Calculated properties

Q: What does transition-state theory on r2SCAN+rVV10 give for the reaction MoCl5 → MoCl4* + Cl* at a full inhibitor layer of trimethoxy(propyl)silane (bound by Si(nPr)(OMe)3 → SiC5H13O2* + CH2O* + ½ H2; 2.0 per nm²) on bare Mo(110) (1.54 nm² cell, gas at 10 Pa) (remark: not checked against measurements; an upper limit; the inhibitors move aside, over an unknown barrier; with estimated vibrations)?
A: The log10 of the reaction probability per collision (400 °C) is 0.0.